Q: What does r2SCAN+D4 give for Be2CdZn2Te5 [I-4m2] (remark: without LO-TO splitting)?
A: The top zone-centre optical mode is 482 cm^-1.

Task: estimate the HSE06 result for ε-Ag3Sn (-1.5% uniaxial strain along [010]) (remark: without LO-TO splitting).
Answer: top zone-centre optical mode 156 cm^-1

Q: What does HSE06 give for La2RhNiB2N2 [P-4m2] (remark: without LO-TO splitting)?
A: The top zone-centre optical mode is 1024 cm^-1.

Task: estimate the r2SCAN result for Mg3Zn2Se2Te3 [R3m] (+1% biaxial strain in the (10-10) plane) (remark: without LO-TO splitting).
Answer: top zone-centre optical mode 315 cm^-1

Task: estimate the HSE06 result for SrZnC2O6 [R-3] (remark: without LO-TO splitting).
Answer: top zone-centre optical mode 1462 cm^-1

Task: estimate the r2SCAN result for MgPd5As [P4/mmm] (remark: without LO-TO splitting).
Answer: top zone-centre optical mode 247 cm^-1

Task: estimate the HSE06 result for paraelectric BaAl2O4 (-1.5% uniaxial strain along [1-100]) (remark: without LO-TO splitting).
Answer: top zone-centre optical mode 971 cm^-1

Q: What does r2SCAN give for ReCu4In [F-43m] (on the lattice of MnCu4In) (remark: without LO-TO splitting)?
A: The top zone-centre optical mode is 332 cm^-1.

Task: estimate the PBEsol result for HfTaNb [I4mm] (remark: without LO-TO splitting).
Answer: top zone-centre optical mode 184 cm^-1

Task: estimate the r2SCAN result for Ba2Sr2InGa3Al4 [I4mm] (remark: without LO-TO splitting).
Answer: top zone-centre optical mode 266 cm^-1

Task: estimate the PET-OMAD-S (machine-learned potential) result for AgBiSCl2 [Cmcm] (remark: without LO-TO splitting).
Answer: top zone-centre optical mode 320 cm^-1

Task: estimate the PBEsol result for Sr3GeO5 [P-43m] (at 20 GPa) (remark: without LO-TO splitting).
Answer: top zone-centre optical mode 843 cm^-1

Task: estimate the r2SCAN result for Ni2Fe3 [Immm] (remark: doubtful: it relaxed to a cell whose proportions differ from the given one's by over 8%; without LO-TO splitting).
Answer: top zone-centre optical mode 282 cm^-1

Q: What does BEEF-vdW give for LiCdPTe4 [I-4] (remark: without LO-TO splitting)?
A: The top zone-centre optical mode is 331 cm^-1.

Q: What does r2SCAN give for ScTaO4 [C2/c] (remark: without LO-TO splitting)?
A: The top zone-centre optical mode is 822 cm^-1.

Q: What does HSE06 give for Ba2RuInO6 [Fm-3m] (+0.5% biaxial strain in the (111) plane) (remark: not the ground state; without LO-TO splitting)?
A: The top zone-centre optical mode is 777 cm^-1.

Task: estimate the r2SCAN+D3(BJ) result for Zn4O3S [I-42m] (at 12 GPa) (remark: without LO-TO splitting).
Answer: top zone-centre optical mode 577 cm^-1

Task: estimate the r2SCAN result for In2GaPSb2 [P3m1] (remark: without LO-TO splitting).
Answer: top zone-centre optical mode 314 cm^-1

Q: What does r2SCAN give for Cd2Zn3Te5 [I-4m2] (+1.2% shear strain between [100] and [001]) (remark: without LO-TO splitting)?
A: The top zone-centre optical mode is 189 cm^-1.

Q: What does PBEsol give for Al5P2As2Sb [R3m] (remark: without LO-TO splitting)?
A: The top zone-centre optical mode is 442 cm^-1.

Task: estimate the r2SCAN+D3(BJ) result for ZrSn2S3Se3 [P3m1] (on the lattice of ZrPt2S3Se3) (remark: without LO-TO splitting).
Answer: top zone-centre optical mode 365 cm^-1

Q: What does HSE06 give for MgTaAu2 [Pmmm] (remark: without LO-TO splitting)?
A: The top zone-centre optical mode is 230 cm^-1.

Task: estimate the LDA result for MgZr2In [Fm-3m] (remark: without LO-TO splitting).
Answer: top zone-centre optical mode 252 cm^-1

Q: What does SevenNet-0 (machine-learned potential) give for K2NaAgF6 [Fm-3m] (on the lattice of K2NaCuF6) (remark: without LO-TO splitting)?
A: The top zone-centre optical mode is 541 cm^-1.